Calculated properties

ordered GaP₀.₂₅As₀.₇₅ (P-4m2) by GFN1-xTB (tight binding) → atomic volume 23.6 Å³/atom